Within r²SCAN+rVV10, a Cl atom (bonded to Al; accepting an H bond from O; one of 2 alike) of intact adsorbed AlMeCl2 on non-crystalline Al2O3 carrying 7.2 OH per nm² of surface (surface concentration Γ = 0.90 nm⁻²) (remark: one small patch, and a learned potential made the glass; the surface is metastable, as it has a lower form) is found to have a chlorine–aluminum bond length of 2.18 Å, a H···A distance as acceptor A in O–H···A of 2.15 Å and a height along the surface normal, measured from the adsorbate-free slab's topmost heavy atom of 0.5 Å.

A Cl atom (bonded to Al, and to 2 Mo of the surface) of intact adsorbed AlMe2Cl on p(2×1)-O/Mo(110) (0.5 ML, threefold hollow) (surface concentration Γ = 0.89 nm⁻²) was studied in r²SCAN+rVV10 (remark: at best metastable, as a reacted form is lower), where its chlorine–aluminum bond length equals 2.43 Å, its min. Cl-Mo bond length (to surface) equals 2.61 Å, its max. Cl-Mo bond length (adsorbate-substrate) equals 2.64 Å and its height along the surface normal, measured from the adsorbate-free slab's topmost heavy atom equals 1.2 Å.

A Cl atom (bonded to Al; accepting an H bond from O) of intact adsorbed AlMe2Cl on Si(100)-(2×1) with one OH and one H coadsorbed on each dimer in a non-alternating arrangement along the row (surface concentration Γ = 0.85 nm⁻²) was studied in r²SCAN+rVV10, where its chlorine–aluminum bond length equals 2.20 Å, its H···A distance as acceptor A in O–H···A equals 2.25 Å and its height along the surface normal, measured from the adsorbate-free slab's topmost heavy atom equals 1.4 Å.

A Cl atom (in CH3AlCl; bonded to Al, and to Rh of the surface) of reacted AlMe2Cl (split into CH3AlCl (on Rh) and CH3 (on Rh)) on clean Rh(111) (surface concentration Γ = 1.01 nm⁻²) was studied in r²SCAN+rVV10 (remark: other products may be lower), where its chlorine–aluminum bond length equals 2.27 Å, its Cl–Rh bond length to the surface equals 2.45 Å and its height along the surface normal, measured from the adsorbate-free slab's topmost heavy atom equals 2.5 Å.

A Cl atom (bonded to Al of the surface) of reacted MoO2Cl2 (split into ClMoO2 (on Al and N) and Cl (on Al)) on clean (10-10) surface of AlN (surface concentration Γ = 1.08 nm⁻²) was studied in r²SCAN+rVV10 (remark: other products may be lower), where its Cl–Al bond length to the surface equals 2.14 Å and its height along the surface normal, measured from the adsorbate-free slab's topmost heavy atom equals 2.1 Å.

Within r²SCAN+rVV10, a Cl atom (in AlCl3; bonded to Al; one of 6 alike) of reacted Al2Cl6 (split into 2 × AlCl3 (on O)) on α-cristobalite SiO2(101) surface with 4.9 single silanol groups per nm² (surface concentration Γ = 0.61 nm⁻²) (remark: other products may be lower) is found to have a chlorine–aluminum bond length of 2.11 Å and a height along the surface normal, measured from the adsorbate-free slab's topmost heavy atom of 2.5 Å.

A Cl atom (bonded to Al and 2 Ni of the surface) of reacted SiCl4 (split into Cl3Si (on Al and Ni) and Cl (on Al and Ni)) on clean (110) surface of NiAl (surface concentration Γ = 1.08 nm⁻²) was studied in r²SCAN+rVV10 (remark: other products may be lower), where its Cl–Al bond length to the surface equals 2.30 Å, its min. Cl-Ni bond length (to surface) equals 2.42 Å, its max. Cl-Ni bond length (adsorbate-substrate) equals 2.51 Å and its height along the surface normal, measured from the adsorbate-free slab's topmost heavy atom equals 1.7 Å.

Within r²SCAN+rVV10, a Cl atom (bonded to Al) of intact adsorbed AlCl3 on bare Ru(0001) (coverage 0.99 per nm²) (remark: at best metastable, as a reacted form is lower) is found to have a chlorine–aluminum bond length of 2.11 Å and a height along the surface normal, measured from the adsorbate-free slab's topmost heavy atom of 3.9 Å.